First-principles data

Nb3V2CN4 in P3m1 by optB88-vdW => N(E) within ~0.4 eV of E_F 0.399 states/eV per atom
Cu3AuPd2 in No. 123, Pt_Pd center, on 1 of 8 sublattice sites by DFT (PBEsol) => N(E) within ~0.4 eV of E_F 0.389 states/eV per atom
Ni4Ti3 in No. 148, Ta_Ni center (14-fold site), on 1 of 16 sublattice sites by MS-PBEl => N(E) within ~0.4 eV of E_F 0.931 states/eV per atom
A15 IrNb3, Hf_Ir center, on 1 of 8 sublattice sites by HSEsol => N(E) within ~0.4 eV of E_F 0.537 states/eV per atom
NbWIrO9 in P3, neutral W interstitial, 36-atom cell by GAM => N(E) within ~0.4 eV of E_F 0.399 states/eV per atom
Y2AgGe2 in P4/mbm, neutral N interstitial, 30-atom cell by BEEF-vdW => N(E) within ~0.4 eV of E_F 0.402 states/eV per atom
Y8As3PS4 in No. 166, neutral As_S center (site 1 of 2), supercell of 32 atoms by HSE06 hybrid DFT => N(E) within ~0.4 eV of E_F 0.261 states/eV per atom
GaSc3CN in No. 164, Ge_Ga center, on 1 of 6 sublattice sites by HSEsol => N(E) within ~0.4 eV of E_F 0.360 states/eV per atom
Zr2PtSi2 in C2/m by BEEF-vdW => N(E) within ~0.4 eV of E_F 0.557 states/eV per atom
CoRh15Al16 in Fm-3m by vdW-DF3-opt1 => N(E) within ~0.4 eV of E_F 0.360 states/eV per atom
Pd5ScTe in No. 123, neutral C_i center, supercell of 28 atoms by r2SCAN+rVV10 => N(E) within ~0.4 eV of E_F 0.429 states/eV per atom
AuBaSbSe3 in No. 11, Mg_Sb center, on 1 of 4 sublattice sites by HSE06 hybrid DFT => N(E) within ~0.4 eV of E_F 0.038 states/eV per atom